We ran PBE+D3(BJ) on CsNaF2 (R-3m) (remark: doubtful) and found that its directionally averaged hole effective mass (harmonic mean) is 2.132 m_0. We ran RPBE on GaInO₃ (R32) (ε_biax = +1.2% in the (0001) plane) (remark: doubtful) and found that its directionally averaged hole effective mass (harmonic mean) is 1.721 m_0. When BaSrHfTiO6 (F-43m) is calculated with DFT-r2SCAN (remark: doubtful), the directionally averaged hole effective mass (harmonic mean) is 1.240 m_0. We ran DFT (LDA) on AlScBi₂O₆ (P6̄m2) and found that its directionally averaged hole effective mass (harmonic mean) is 1.414 m_0. When GeHf2O6 (C222) (+1% biaxial strain in the (100) plane) is calculated with PW91 (remark: doubtful), the directionally averaged hole effective mass (harmonic mean) is 2.857 m_0. When β-quartz GeO2 (P6222) is calculated with revPBE (remark: doubtful), the directionally averaged hole effective mass (harmonic mean) is 3.323 m_0. When AlIn₂As₃ (I4̄m2) is calculated with PBE+D3(BJ) (remark: doubtful: the gap is so narrow that the bands may be inverted), the directionally averaged hole effective mass (harmonic mean) is 0.052 m_0. We ran optB88-vdW on Al3Sb2As (I-4m2) and found that its directionally averaged hole effective mass (harmonic mean) is 0.171 m_0, its Voigt–Reuss–Hill shear modulus is 31.77 GPa, its VRH-averaged elastic modulus E is 79.88 GPa, its c11 is 103.6 GPa and its c12 is 21.06 GPa. We ran revPBE+D3 on Cd₆SSe₂Te₃ (Cm) and found that its directionally averaged hole effective mass (harmonic mean) is 0.169 m_0. When Cd₃SSe₂ (Cm) (-1.5% [001] uniaxial strain, lateral dimensions fixed) is calculated with DFT-r2SCAN, the directionally averaged hole effective mass (harmonic mean) is 0.338 m_0, the strain energy is 2.030 meV/atom and the uniaxial stress (tension positive) is -1.295 GPa. When wurtzite GaP (ε_biax = -1.5% in the (0001) plane) is calculated with DFT (LDA), the directionally averaged hole effective mass (harmonic mean) is 0.260 m_0, the strain energy is 6.259 meV/atom and the average in-plane stress (tensile positive) is -3.328 GPa. As measured, unstrained GaP (sphalerite, F-43m) has a hole mass of 0.67 m_e. We ran DFT-PBEsol on BaSrZr2O6 (Amm2) (+3.38% shear strain between [100] and [010]) (remark: doubtful) and found that its directionally averaged hole effective mass (harmonic mean) is 1.284 m_0. When MgZn3S2Te2 (P3m1) is calculated with DFT-PBEsol, the directionally averaged hole effective mass (harmonic mean) is 0.234 m_0. When ZnMg₇O₈ (P2/m) (shear strain of +3.6% between the [100] and [010] directions) is calculated with DFT-r2SCAN (remark: doubtful), the directionally averaged hole effective mass (harmonic mean) is 2.311 m_0. We ran DFT-r2SCAN on In3GaTeSe3 (P3m1) (+2% uniaxial strain along [0001]) and found that its directionally averaged hole effective mass (harmonic mean) is 0.229 m_0. When Zn₆SSe₃Te₂ (P3m1) (at 1.5 GPa) is calculated with optB88-vdW, the directionally averaged hole effective mass (harmonic mean) is 0.236 m_0. When a free-standing 2D crystal of MoTe₂ is calculated with DFT-PBEsol, the directionally averaged hole effective mass (harmonic mean) is 0.697 m_0 and the mean 2D Young's modulus is 88.18 N/m. When sylvite (KCl) is calculated with WC, the directionally averaged hole effective mass (harmonic mean) is 1.625 m_0. When NaKH₂Te₂ (Pm) (+3.6% [010] uniaxial strain) is calculated with DFT-PBE, the directionally averaged hole effective mass (harmonic mean) is 0.637 m_0, the strain energy is -0.055 meV/atom and the uniaxial stress (tension positive) is 0.057 GPa. We ran LDA+U on CdCl2-type MnCl₂ (remark: not the ground state) and found that its directionally averaged hole effective mass (harmonic mean) is 1.230 m_0 and its maximum atom-resolved spin moment is 4.626 μB. We ran DFT-PBEsol on AlZnScO₄ (R3m) (ε_biax = -3.6% in the (0001) plane) (remark: doubtful) and found that its directionally averaged hole effective mass (harmonic mean) is 1.793 m_0. When Ga₄Hg₁₁P₄Cl₁₆ (C2/m) (-2% [001] uniaxial strain) is calculated with r2SCAN+D4 (remark: doubtful), the directionally averaged hole effective mass (harmonic mean) is 7.761 m_0. We ran DFT-PBE on CaPbTi2O6 (P4mm) (at 5 GPa) and found that its directionally averaged hole effective mass (harmonic mean) is 0.854 m_0. When oldhamite (CaS) (ε_biax = +1.5% in the (001) plane) is calculated with optB88-vdW, the directionally averaged hole effective mass (harmonic mean) is 0.511 m_0, the strain energy is 4.372 meV/atom and the average in-plane stress (tensile positive) is 2.093 GPa. We ran revPBE on ZnSiN₂ (P3m1) and found that its directionally averaged hole effective mass (harmonic mean) is 0.613 m_0. When In₂SeS (P6̄m2) (ε_biax = -1% in the (0001) plane) is calculated with vdW-DF-C09, the directionally averaged hole effective mass (harmonic mean) is 0.188 m_0, the strain energy is 1.252 meV/atom and the average in-plane stress (tensile positive) is -0.850 GPa. We ran DFT-PBEsol on SnGe2SiO8 (C2/m) (+1% biaxial strain in the (001) plane) and found that its directionally averaged hole effective mass (harmonic mean) is 1.390 m_0, its strain energy is 2.165 meV/atom and its average in-plane stress (tensile positive) is 3.837 GPa. When MgCdZnO3 (Cm) (+1.5% biaxial strain in the (001) plane) is calculated with DFT-r2SCAN (remark: doubtful), the directionally averaged hole effective mass (harmonic mean) is 0.849 m_0. We ran DFT (LDA) on trigonal Se (P3221) and found that its directionally averaged hole effective mass (harmonic mean) is 0.223 m_0. In the lab, it shows a hole mass of 1.4 m_e (trigonal, density-of-states). When cuprite (Cu₂O) (ε_biax = +1.2% in the (001) plane) is calculated with DFT (LDA), the directionally averaged hole effective mass (harmonic mean) is 0.350 m_0, the strain energy is 0.434 meV/atom and the average in-plane stress (tensile positive) is 0.527 GPa. As measured, unstrained Cu2O (Pn-3m) has a hole mass of 0.58 m_e (cyclotron resonance). When GeSiO₄ (P2₁) (+3% [100] uniaxial strain) is calculated with DFT-PBEsol, the directionally averaged hole effective mass (harmonic mean) is 2.774 m_0, the strain energy is 1.541 meV/atom and the uniaxial stress (tension positive) is 1.481 GPa. When Ge₃SiO₈ (C2) is calculated with DFT-PBE, the directionally averaged hole effective mass (harmonic mean) is 2.946 m_0.